DFT results

Crystal; Space group; Case; experiment; Theory; Remark; Result
BAs; -; 2D sheet; -; RPBE; -; calculated band gap 0.8 eV
4H-SiC; P63mc; -2.4% uniaxial strain along [0001]; -; PBE; -; "energy relative to the unstrained cell 10.66 meV/atom; uniaxial stress, positive in tension -12.99 GPa"
WPtTe₄; P6̄m2, hexagonal; under 4 GPa; -; rev-vdW-DF2; -; density of states within about 0.2 eV of the Fermi level 0.365 states/eV per atom
HfZr₃S₇Se; P3m1, trigonal; under 4.5 GPa; -; PBE+D3(BJ); -; "lattice constant a 3.565 Å; lattice constant c 21.94 Å; density 5.195 g/cm³; mean distance to the nearest neighbour 2.536 Å; mean distance from the Zr site to its 6 nearest neighbours 2.550 Å"
Nd₂MnO₄; Fmmm, orthorhombic; -; -; PBEsol; -; volume 13 Å³ per atom
Cs₂ZrF₄Br₂; P4/mmm, tetragonal; -; -; PBEsol; -; energy of formation -2.7 eV per atom
SnGeSi₄; Cm, monoclinic; +2.4% [100] uniaxial strain; -; PBE; -; density of states within about 0.4 eV of the Fermi level 0.048 states/eV per atom
HfNbO₄; R3̄m, rhombohedral; +1.2% [0001] uniaxial strain; -; PBE; -; volume 11 Å³ per atom
SnGeSSe; Pmc2₁, orthorhombic; +1.5% [001] uniaxial strain; -; PBE; -; calculated band gap 0.7 eV
Mo₃ReS₅Se₃; P3m1, trigonal; ε = +3% along [11̄00], all other strain components zero; -; PBE+D3(BJ); -; "mean distance to the nearest neighbour 2.442 Å; shortest distance from Mo to its first shell of neighbours 2.411 Å; longest distance from Mo to its first shell of neighbours 2.545 Å"
Cs₃TaO₈; I4̄2m, tetragonal; -1.5% isotropic strain within the (110) plane; -; HSE06@PBE; -; calculated smallest direct gap 5.607 eV
Be₅Pd; F4̄3m, cubic; +1% isotropic strain within the (110) plane; -; PET-OMat-S (machine-learned potential); -; volume 9 Å³ per atom
CaPbS₂; P4/mmm, tetragonal; -; -; PBE; -; "hole mass (harmonic mean over directions) 0.132 m_e; shear modulus (Hill average) 32.24 GPa; Young's modulus (Hill average) 80.89 GPa; elastic constant C11 97.58 GPa; elastic constant C12 46.19 GPa"
GeHfCSn; R3m; at 1 GPa; -; SevenNet-l3i5 (machine-learned potential); -; volume 21 Å³ per atom
Zn₃SSeTe; P3m1, trigonal; -; -; rev-vdW-DF2; doubtful: it includes the strain energy of another functional's geometry; energy of formation -0.6 eV per atom
Ge2OF2; C2/m; -1.5% biaxial strain in the (001) plane; -; rev-vdW-DF2; -; "energy relative to the unstrained cell 1.218 meV/atom; mean in-plane stress, positive in tension -0.425 GPa"
Hf3Zr2C4N; Cm; -3% biaxial strain in the (100) plane; -; PBE; -; density of states within about 0.2 eV of the Fermi level 0.158 states/eV per atom
Ge₃Si₃C₂; Pmm2, orthorhombic; +1.2% isotropic strain within the (001) plane; -; PBEsol; -; "lattice constant a 3.458 Å; lattice constant b 3.621 Å; lattice constant c 20.22 Å; density 4.278 g/cm³; mean distance to the nearest neighbour 2.109 Å; shortest distance from Ge to its first shell of neighbours 2.100 Å"
CdIn₂SnSb₄; Cm, monoclinic; -0.75% isotropic strain within the (001) plane; -; PBEsol; -; volume 34 Å³ per atom
Mg₄VN₄; P4̄3m, cubic; -; -; MACE-MPA-0 (machine-learned potential); -; volume 12 Å³ per atom
LaYO₃; P3̄m1, trigonal; +1.2% isotropic strain within the (0001) plane; -; MACE-MPA-0 (machine-learned potential); -; volume 15 Å³ per atom
CoNi3Si8; Pmmm; +2% biaxial strain in the (001) plane; -; PBE; -; "longest distance from Si to its first shell of neighbours 2.383 Å; strain normal to the (001) plane -1.435 %"
TiTaGe4; F222; +0.5% biaxial strain in the (100) plane; -; MACE-MPA-0 (machine-learned potential); -; "energy relative to the unstrained cell 0.884 meV/atom; mean in-plane stress, positive in tension 1.748 GPa"
Hf6Fe7Ga16; I4/mmm; -; -; PBE; -; energy of formation -0.3 eV per atom
zinc-blende SiGe; F-43m; -; -; r2SCAN; -; energy of formation 0.0 eV per atom
Sc₂InAlN₄; Cm, monoclinic; under 5 GPa; -; PET-OMat-S (machine-learned potential); -; volume 11 Å³ per atom
AlRu; Pm3̄m, cubic; lattice fixed to that of AlNi; -; r2SCAN; -; "mean distance to the nearest neighbour 2.478 Å; mean distance from the Ru site to its 8 nearest neighbours 2.478 Å"
Al₃PAs₂; Cmc2₁, orthorhombic; +1.5% [010] uniaxial strain; -; PBEsol; without LO-TO splitting; top optical phonon 414 cm⁻¹
InF₃; Pnma, orthorhombic; lattice fixed to that of BiF₃; unstrained InF3 (R-3c): band gap = 8.2 eV; HSE06@PBE; -; calculated band gap 4.9 eV
TaNbP2; Cm; -; -; PBE; -; volume 16 Å³ per atom
NbSn₃Se₈; P6̄m2, hexagonal; -2.4% [112̄0] uniaxial strain; -; rev-vdW-DF2; -; density of states within about 0.4 eV of the Fermi level 0.508 states/eV per atom
InAlPSb; Pmm2, orthorhombic; +2% isotropic strain within the (001) plane; -; revPBE+D3(BJ); without LO-TO splitting; top optical phonon 371 cm⁻¹